First-principles data

| Formula | Case | Functional | Remark | Log10 of the reaction probability per collision (250 °C) |
|---|---|---|---|---|
| a-HfO2 (6.7 OH/nm²) | reaction OH* + Hhfac → hfac* + H2O (Hhfac = hexafluoroacetylacetone (enol)), 1.19 nm² cell, gas at 10 Pa | transition-state theory on HSE06-D3(BJ)//r²SCAN+rVV10 | r2SCAN+rVV10 missed its lab check on sticking probabilities; one patch of a glass that a learned potential made | -0.1 |